Simulation summary

1. HfTi4N4 [I4/m], (001) surface, 6.3 Å film: HSE06 mean density of states in a window of roughly ±0.2 eV centred on E_F 0.247 states/eV per atom
2. TaW3Mo4 [Immm]: PBEsol mean density of states in a window of roughly ±0.2 eV centred on E_F 0.495 states/eV per atom, arithmetic mean of the Voigt and Reuss shear moduli 132.5 GPa, polycrystalline Young's modulus (Hill) 344.4 GPa, isotropic Poisson ratio (VRH) 0.300, longitudinal sound speed in the polycrystalline material 5.607 km s⁻¹, shear sound speed (polycrystalline) 2.999 km s⁻¹
3. tetragonal Sr4YTe5 [I4/m, tetragonal]: PBEsol mean density of states in a window of roughly ±0.2 eV centred on E_F 0.281 states/eV per atom
4. rhombohedral NaSmTe2(11-20) surface [R-3m, rhombohedral], thickness t = 4.5 Å: PBEsol+SOC mean density of states in a window of roughly ±0.2 eV centred on E_F 2.426 states/eV per atom, largest single-site spin moment (m_max) 5.291 μ_B, maximum absolute local orbital moment 2.025 μ_B
5. PtAl4Ge [P4/mmm], (101) surface, 10.3 Å film: HISS+SOC mean density of states in a window of roughly ±0.2 eV centred on E_F 0.120 states/eV per atom
6. monoclinic Zr2NiCu(010) surface [P21/m, monoclinic], thickness t = 4.1 Å: BLYP mean density of states in a window of roughly ±0.2 eV centred on E_F 0.855 states/eV per atom
7. cubic MgScNiCu(110) surface [F-43m, cubic], thickness t = 6.6 Å: HSE06 mean density of states in a window of roughly ±0.2 eV centred on E_F 0.613 states/eV per atom
8. hexagonal Mg3Y3CuGe2(10-10) surface [P-62m, hexagonal], thickness t = 12.4 Å: HSE06 mean density of states in a window of roughly ±0.2 eV centred on E_F 0.388 states/eV per atom